- α-Al2O3 (space group R-3c, rhombohedral), aluminum self-interstitial (Al_i), charge -2, spin 1/2, about C3 symmetry, nucleus: Al with 3 O at 1.81 Å and 1 Al at 2.25 Å, 4.67 Å from the atom with the most spin: r2SCAN on HSE06 geometries (remark: the state is in doubt; the isotropic part lacks core polarization) ²⁷Al isotropic hyperfine coupling constant 13.8 MHz, b(²⁷Al) = (A_∥ − A_iso)/2 1.17 MHz